HgZnSSe (R3m), under biaxial strain of -1% in the (0001) plane / optPBE-vdW / lowest optical-branch frequency at the BZ center (negative for an imaginary mode): 16.59 cm^-1
CdCo3O4 (P-4m2) / PET-OMat-S (machine-learned potential) (remark: not the ground state) / lowest optical-branch frequency at the BZ center (negative for an imaginary mode): 66.63 cm^-1
Mg6CdO7 (I4/mmm) / SevenNet-0 (machine-learned potential) / lowest optical-branch frequency at the BZ center (negative for an imaginary mode): 77.11 cm^-1
LiNi4Sb (F-43m) / PET-OMat-S (machine-learned potential) / lowest optical-branch frequency at the BZ center (negative for an imaginary mode): -45.63 cm^-1